Cl-covered monoclinic HfO2(-111) with 2.3 terminal (on-top) and 6.9 bridging Cl per nm², recoil ejection of O from the surface, θ = 25° from the outward normal, φ random over open azimuths, O with 3 O-Hf surface bonds sitting 2.20 Å beneath the highest atom, ER = 11.75 eV, 1.31 nm² cell, T = 0 K, one trajectory / r²SCAN molecular dynamics / gain in potential energy (at 5.37 fs): 1.38 eV / gain in potential energy (at 10.55 fs): 4.70 eV / gain in potential energy (at 17.28 fs): 7.45 eV / gain in potential energy (at 27.72 fs): 9.05 eV / gain in potential energy (at 42.41 fs): 9.72 eV / gain in potential energy (at 54.99 fs): 10.08 eV
initially bare Si(100), with buckled dimers (p(2×2)), then modified (added HBr: 1.7 per nm²), recoil ejection of H from the surface, kick along the outward normal to the H atom, which has 1 H-Si bond to the surface and lies 0.64 Å below the highest atom, 1.18 nm² cell at 0 K, one trajectory after a recoil of 3.7 eV / r²SCAN molecular dynamics / gain in potential energy (at 2.14 fs): 1.11 eV / gain in potential energy (at 4.96 fs): 2.51 eV / gain in potential energy (at 9.24 fs): 3.13 eV / gain in potential energy (at 15.34 fs): 3.38 eV